Simulation summary

Compound & System & Theory & Remark & Defect transition level (-1/-2) above EV of Si0.5Ge0.5 [eV] \\
\hline
O interstitial at the SiO2/Si0.5Ge0.5(001) interface (Si0.5Ge0.5 strained to Si) & 1.7 Å into the Si0.5Ge0.5 from interface 1, 2 Si neighbours at charge 0, 3 Si at charge -2 & TASK & one site in one model; a metastable level in HSE06; its depth differs with its charge; the same calculation in HSE06 missed its lab check & 0.38 \\